Simulation summary

Calculations on an H atom (neighbours Ga at 1.65 Å (which has 4 O), In at 1.93 Å (5 O); nearest O at 2.41 and 2.42 Å) at interstitial H (charge -1; as H on metal; nearest metals Ga at 1.6 Å, In at 1.9 Å, Zn at 2.7 Å, Zn at 3.0 Å and Ga at 3.2 Å) in non-crystalline In–Ga–Zn oxide with [In]:[Ga]:[Zn] = 2:1:3 with LAK on r2SCAN geometries (remark: such values missed their lab check, which had only other elements; a learned potential made the glass; usually not the lowest form at this charge) yield a quadrupolar coupling C_Q(²H) of 0.077 MHz and a quadrupole asymmetry parameter η of 0.20. With HSE06 on r2SCAN geometries, we obtain for an H atom (neighbours In at 1.88 Å (which has 4 O), In at 1.95 Å (5 O); nearest O at 2.48 and 2.62 Å) at an O vacancy holding one H (charge +1; as H on metal; the missing O was bonded to 3 In; nearest metals In at 2.1 Å, In at 2.2 Å, In at 2.3 Å, In at 3.1 Å and In at 3.2 Å) in glassy In2O3 (remark: such values missed their lab check, which had only other elements; a learned potential made the glass) a quadrupolar coupling C_Q(²H) of 0.055 MHz and a quadrupole asymmetry parameter η of 0.19. Calculations on an H atom (of a hydroxyl; nearest O at 0.979 and 1.86 Å; its O has In at 2.14 Å (which has 5 O), In at 2.25 Å (5 O)) at interstitial H (charge +1; as a hydroxyl; nearest metals In at 2.6 Å, In at 2.6 Å, In at 2.6 Å, Zn at 2.7 Å and Zn at 3.0 Å) in a-InGaZnO4 (cooling rate 3 K/ps) with HSE06 on r2SCAN geometries (remark: such values missed their lab check, which had only other elements; a learned potential made the glass) yield a quadrupolar coupling C_Q(²H) of 0.252 MHz and a quadrupole asymmetry parameter η of 0.03.